We ran GGA-PBEsol on ZrO₂, tetragonal, S.G. P42/nmc, cation sites 3.12% Ca and 3.12% Mo (stress-free, one quasi-random Zr30CaMoO64 cell) (remark: not checked against measurements) and found that its shortest lattice parameter of the pseudocubic cell is 5.077 angstrom, its median of the three pseudocubic lattice parameters is 5.087 angstrom and its length of the longest pseudocubic cell edge is 5.178 angstrom.
We ran r²SCAN+rVV10 on Hf₀.₅Zr₀.₅O₂, o-phase, Pbca, antipolar (clamped to the polar phase's (111) plane at 0% biaxial strain, in its own lowest orientation, one quasi-random Hf16Zr16O64 cell) (remark: not checked against measurements) and found that its shortest lattice parameter of the pseudocubic cell is 5.023 angstrom, its median of the three pseudocubic lattice parameters is 5.066 angstrom and its length of the longest pseudocubic cell edge is 5.243 angstrom.
We ran LDA on polar orthorhombic (Pca21) Hf₀.₅Zr₀.₅O₂ with Ce on 6.25% of the cation sites (clamped to the polar phase's (001) plane at -1% biaxial strain, in its own lowest orientation, one quasi-random Hf15Zr15Ce2O64 cell) (remark: not checked against measurements) and found that its shortest lattice parameter of the pseudocubic cell is 4.974 angstrom, its median of the three pseudocubic lattice parameters is 5.080 angstrom and its length of the longest pseudocubic cell edge is 5.163 angstrom.
We ran r²SCAN+rVV10 on polar orthorhombic (Pca21) Hf0.5Zr0.5O2 with La on 6.25% of the cation sites and compensating vacancies on 1.56% of the O sites (clamped to the polar phase's (001) plane at 0% biaxial strain, in its own lowest orientation, one quasi-random Hf15Zr15La2O63 cell) (remark: not checked against measurements) and found that its shortest lattice parameter of the pseudocubic cell is 5.066 angstrom, its median of the three pseudocubic lattice parameters is 5.109 angstrom and its length of the longest pseudocubic cell edge is 5.281 angstrom.
When tetragonal (P42/nmc) HfO2 with Ce on 6.25% of the cation sites (clamped to the polar phase's (111) plane at +3% biaxial strain, in its own lowest orientation, one quasi-random Hf30Ce2O64 cell) is calculated with LDA (remark: not checked against measurements; the tetragonal cell is distorted, and is tetragonal only on average), the shortest lattice parameter of the pseudocubic cell is 5.054 angstrom, the median of the three pseudocubic lattice parameters is 5.099 angstrom and the length of the longest pseudocubic cell edge is 5.186 angstrom.
We ran r²SCAN+rVV10 on the nonpolar orthorhombic Pbcn polymorph of HfO₂ (clamped to the polar phase's (101) plane at +1% biaxial strain, in its own lowest orientation) (remark: not checked against measurements) and found that its shortest lattice parameter of the pseudocubic cell is 5.069 angstrom, its median of the three pseudocubic lattice parameters is 5.122 angstrom and its length of the longest pseudocubic cell edge is 5.527 angstrom.
When ZrO₂, tetragonal, S.G. P42/nmc, 12.5% of cation sites occupied by Ce (clamped to the polar phase's (111) plane at 0% biaxial strain, in its own lowest orientation, one quasi-random Zr28Ce4O64 cell) is calculated with r²SCAN+rVV10 (remark: not checked against measurements), the shortest lattice parameter of the pseudocubic cell is 5.126 angstrom, the median of the three pseudocubic lattice parameters is 5.131 angstrom and the length of the longest pseudocubic cell edge is 5.247 angstrom.
We ran r²SCAN on monoclinic (P21/c) ZrO2 with Be on 3.12% of the cation sites and compensating vacancies on 1.56% of the O sites (clamped to the polar phase's (111) plane at +2% biaxial strain, in its own lowest orientation, one quasi-random Zr31BeO63 cell) (remark: not checked against measurements) and found that its shortest lattice parameter of the pseudocubic cell is 4.976 angstrom, its median of the three pseudocubic lattice parameters is 5.158 angstrom and its length of the longest pseudocubic cell edge is 5.353 angstrom.
When antipolar orthorhombic (Pbca) ZrO₂ doped with 6.25 cat.% Si (clamped to the polar phase's (001) plane at 0% biaxial strain, in its own lowest orientation, one quasi-random Zr30Si2O64 cell) is calculated with GGA-PBEsol (remark: not checked against measurements), the shortest lattice parameter of the pseudocubic cell is 5.038 angstrom, the median of the three pseudocubic lattice parameters is 5.049 angstrom and the length of the longest pseudocubic cell edge is 5.290 angstrom.
We ran GGA-PBEsol on antipolar orthorhombic (Pbca) Hf0.5Zr0.5O2 with Sc on 12.5% of the cation sites and Nb on 12.5% of the cation sites (stress-free, one quasi-random Hf12Zr12Sc4Nb4O64 cell) (remark: not checked against measurements) and found that its shortest lattice parameter of the pseudocubic cell is 4.976 angstrom, its median of the three pseudocubic lattice parameters is 5.038 angstrom and its length of the longest pseudocubic cell edge is 5.207 angstrom.
We ran r²SCAN on O-deficient, Dy-doped monoclinic HfO₂ (P21/c), 12.5% of cation sites holding Dy and 3.12% of O sites empty for charge neutrality (stress-free, one quasi-random Hf28Dy4O62 cell) (remark: not checked against measurements) and found that its shortest lattice parameter of the pseudocubic cell is 5.163 angstrom, its median of the three pseudocubic lattice parameters is 5.208 angstrom and its length of the longest pseudocubic cell edge is 5.325 angstrom.
We ran r²SCAN on Cr-doped tetragonal (P42/nmc) Hf₀.₅Zr₀.₅O₂ with Cr on 6.25% of cation sites and compensating vacancies on 1.56% of O sites (stress-free, one quasi-random Hf15Zr15Cr2O63 cell) (remark: not checked against measurements; the tetragonal cell is distorted, and is tetragonal only on average) and found that its shortest lattice parameter of the pseudocubic cell is 5.075 angstrom, its median of the three pseudocubic lattice parameters is 5.094 angstrom and its length of the longest pseudocubic cell edge is 5.218 angstrom.
We ran r²SCAN on Hf₀.₅Zr₀.₅O₂, tetragonal, S.G. P42/nmc, cation sites 12.5% La and 12.5% Ta (stress-free, one quasi-random Hf12Zr12La4Ta4O64 cell) (remark: not checked against measurements; the tetragonal cell is distorted, and is tetragonal only on average) and found that its shortest lattice parameter of the pseudocubic cell is 5.154 angstrom, its median of the three pseudocubic lattice parameters is 5.171 angstrom and its length of the longest pseudocubic cell edge is 5.305 angstrom.
When ZrO₂ (polar orthorhombic Pca2₁) doped with Sc on 6.25% of the cation sublattice and charge-balanced by vacancies on 1.56% of O sites (clamped to the polar phase's (001) plane at -1% biaxial strain, in its own lowest orientation, one quasi-random Zr30Sc2O63 cell) is calculated with r²SCAN (remark: not checked against measurements), the shortest lattice parameter of the pseudocubic cell is 5.020 angstrom, the median of the three pseudocubic lattice parameters is 5.139 angstrom and the length of the longest pseudocubic cell edge is 5.223 angstrom.
We ran r²SCAN on the antipolar Pbca phase of HfO₂ with Ca substituted on 3.12% of the cation sites and 1.56% of the O sites vacant for charge compensation (clamped to the polar phase's (111) plane at +1% biaxial strain, in its own lowest orientation, one quasi-random Hf31CaO63 cell) (remark: not checked against measurements) and found that its shortest lattice parameter of the pseudocubic cell is 5.046 angstrom, its median of the three pseudocubic lattice parameters is 5.099 angstrom and its length of the longest pseudocubic cell edge is 5.268 angstrom.
When Hf₀.₅Zr₀.₅O₂, tetragonal, S.G. P42/nmc, 6.25% of cation sites occupied by Te (stress-free, one quasi-random Hf15Zr15Te2O64 cell) is calculated with r²SCAN+rVV10 (remark: not checked against measurements), the shortest lattice parameter of the pseudocubic cell is 5.091 angstrom, the median of the three pseudocubic lattice parameters is 5.093 angstrom and the length of the longest pseudocubic cell edge is 5.222 angstrom.
We ran GGA-PBEsol on polar orthorhombic (Pca21) HfO₂ with Si on 6.25% of the cation sites (clamped to the polar phase's (111) plane at +2% biaxial strain, in its own lowest orientation, one quasi-random Hf30Si2O64 cell) (remark: not checked against measurements; the best-oriented polar phase is strongly distorted) and found that its shortest lattice parameter of the pseudocubic cell is 5.023 angstrom, its median of the three pseudocubic lattice parameters is 5.036 angstrom and its length of the longest pseudocubic cell edge is 5.309 angstrom.
We ran LDA on ZrO₂ (polar orthorhombic Pca2₁) doped with Al on 6.25% of the cation sublattice and charge-balanced by vacancies on 1.56% of O sites (clamped to the polar phase's (001) plane at +3% biaxial strain, in its own lowest orientation, one quasi-random Zr30Al2O63 cell) (remark: not checked against measurements) and found that its shortest lattice parameter of the pseudocubic cell is 4.897 angstrom, its median of the three pseudocubic lattice parameters is 5.150 angstrom and its length of the longest pseudocubic cell edge is 5.345 angstrom.
We ran LDA on O-deficient, In-doped monoclinic HfO₂ (P21/c), 6.25% of cation sites holding In and 1.56% of O sites empty for charge neutrality (clamped to the polar phase's (111) plane at 0% biaxial strain, in its own lowest orientation, one quasi-random Hf30In2O63 cell) (remark: not checked against measurements) and found that its shortest lattice parameter of the pseudocubic cell is 5.015 angstrom, its median of the three pseudocubic lattice parameters is 5.124 angstrom and its length of the longest pseudocubic cell edge is 5.334 angstrom.
When monoclinic (P21/c) Hf₀.₅Zr₀.₅O₂ where Al and Si occupy 12.5% and 6.25% of the cation sites and compensating vacancies occupy 3.12% of the O sites (stress-free, one quasi-random Hf13Zr13Al4Si2O62 cell) is calculated with LDA (remark: not checked against measurements), the shortest lattice parameter of the pseudocubic cell is 5.038 angstrom, the median of the three pseudocubic lattice parameters is 5.075 angstrom and the length of the longest pseudocubic cell edge is 5.254 angstrom.
When monoclinic (P21/c) Hf0.5Zr0.5O2 with Y on 6.25% of the cation sites, Gd on 6.25% of the cation sites and compensating vacancies on 3.12% of the O sites (stress-free, one quasi-random Hf14Zr14Y2Gd2O62 cell) is calculated with LDA (remark: not checked against measurements), the shortest lattice parameter of the pseudocubic cell is 5.119 angstrom, the median of the three pseudocubic lattice parameters is 5.176 angstrom and the length of the longest pseudocubic cell edge is 5.263 angstrom.
We ran r²SCAN on monoclinic (P21/c) ZrO2 with Ge on 6.25% of the cation sites (clamped to the polar phase's (111) plane at -1% biaxial strain, in its own lowest orientation, one quasi-random Zr30Ge2O64 cell) (remark: not checked against measurements; the monoclinic phase is strongly distorted) and found that its shortest lattice parameter of the pseudocubic cell is 5.079 angstrom, its median of the three pseudocubic lattice parameters is 5.176 angstrom and its length of the longest pseudocubic cell edge is 5.401 angstrom.
We ran GGA-PBEsol on Ca-doped tetragonal (P42/nmc) Hf₀.₅Zr₀.₅O₂ with Ca on 3.12% of cation sites and compensating vacancies on 1.56% of O sites (clamped to the polar phase's (001) plane at -2% biaxial strain, in its own lowest orientation, one quasi-random Zr16Hf15CaO63 cell) (remark: not checked against measurements) and found that its shortest lattice parameter of the pseudocubic cell is 4.938 angstrom, its median of the three pseudocubic lattice parameters is 5.140 angstrom and its length of the longest pseudocubic cell edge is 5.186 angstrom.
When tetragonal (P42/nmc) Hf0.5Zr0.5O2 with Lu on 6.25% of the cation sites and compensating vacancies on 1.56% of the O sites (clamped to the polar phase's (111) plane at 0% biaxial strain, in its own lowest orientation, one quasi-random Hf15Zr15Lu2O63 cell) is calculated with r²SCAN+rVV10 (remark: not checked against measurements), the shortest lattice parameter of the pseudocubic cell is 5.071 angstrom, the median of the three pseudocubic lattice parameters is 5.082 angstrom and the length of the longest pseudocubic cell edge is 5.179 angstrom.